Q: What does r2SCAN+rVV10 give for MgPdO3 (magnesium palladium oxide) (space group No. 148)?
A: The volume is 10.4 Å³ per atom.

Q: What does r2SCAN+rVV10 give for Ra4SnAs4 (radium tin arsenide) (space group No. 137)?
A: The volume is 37.6 Å³ per atom.

Task: estimate the r2SCAN result for the Y-Sc-Al compound YScAl (space group No. 62).
Answer: volume 24.0 Å³ per atom

Q: What does r2SCAN give for YGe (yttrium germanide) (space group No. 62)?
A: The volume is 22.7 Å³ per atom.

Task: estimate the HSE06 result for Ag15Hg2Al15O32 (silver mercury aluminum oxide) (space group No. 166).
Answer: volume 11.3 Å³ per atom

Q: What does r2SCAN give for K6Li5TlBa5Zn6GeF36 (space group No. 8)?
A: The volume is 13.5 Å³ per atom.

Q: What does r2SCAN+rVV10 give for NiAs-type magnesium selenide (space group No. 194)?
A: The volume is 20.4 Å³ per atom.

Task: estimate the r2SCAN result for PdPtIn2 (space group P4/mmm).
Answer: volume 17.6 Å³ per atom

Task: estimate the r2SCAN+rVV10 result for YScSb2 (yttrium scandium antimonide) (space group No. 166).
Answer: volume 27.4 Å³ per atom

Task: estimate the r2SCAN+rVV10 result for TlAlO3 (thallium aluminum oxide) (space group No. 62).
Answer: volume 10.2 Å³ per atom

Q: What does r2SCAN give for Zr3Te (zirconium telluride) (space group No. 86)?
A: The volume is 22.9 Å³ per atom.

Q: What does r2SCAN give for Ag2Ga2AlO5(OH) (space group P21/m)?
A: The volume is 10.6 Å³ per atom.

Q: What does r2SCANh give for InTi8Si15O47F (space group No. 1)?
A: The volume is 11.7 Å³ per atom.

Q: What does HSE06 give for In3TaS4 (indium tantalum sulfide) (space group No. 217)?
A: The volume is 28.4 Å³ per atom.

Q: What does r2SCAN give for Al32AsP31 (space group No. 6)?
A: The volume is 20.7 Å³ per atom.

Task: estimate the r2SCAN result for Ti4MoCo3 (space group P4/mmm).
Answer: volume 14.0 Å³ per atom